DFT (PBEsol) predicts that chalcopyrite beryllium silicon nitride (space group I-42d) (+1.6% strain along [001], no Poisson relaxation) has a mean distance to the nearest neighbour of 1.760 Å, a shortest distance from Be to its first shell of neighbours of 1.777 Å and a longest distance from Be to its first shell of neighbours of 1.777 Å.
DFT (PBEsol) predicts that tetragonal MnFeAs (space group P4/nmm) has a density of states within about 0.4 eV of the Fermi level of 0.784 states/eV per atom and a largest spin moment on one atom of 3.024 μB. When it is measured, the ordered moment is 3.6 μB (tetragonal, for Mn, 290 K).
DFT (PBEsol) predicts that Pb4SSeTe2 (space group Pm) (remark: doubtful: it includes the strain energy of another functional's geometry) has an energy of formation of -0.38 eV/atom.
HSE03 gives NiN6H12O4 (space group C2/m) a computed band gap of 3.11 eV.
DFT (PBEsol) gives tetragonal NiCu₂Zn (space group P4/mmm) a density of states within about 0.2 eV of the Fermi level of 0.280 states/eV per atom and a mean Fermi velocity of 6.338 10⁵ m/s.
DFT (PBEsol) predicts that rhombohedral Al₂AsBi (space group R3m) (constrained to the Al₂AsSb lattice) has a computed band gap of 0.00 eV.
r2SCAN meta-GGA gives hexagonal K₆ZnSe₄ (space group P6₃mc) (-0.75% (0001) biaxial strain) a hole mass (harmonic mean over directions) of 1.240 m_e, an energy relative to the unstrained cell of 0.504 meV/atom and a mean in-plane stress, positive in tension of -0.296 GPa.
Tersoff (force field) predicts that trigonal ordered Ge₀.₇₅Si₀.₂₅ (space group P3m1) (under biaxial strain of +1.5% in the (0001) plane, other dimensions fixed) has an energy relative to the unstrained cell of 6.167 meV/atom and a mean in-plane stress, positive in tension of 2.905 GPa.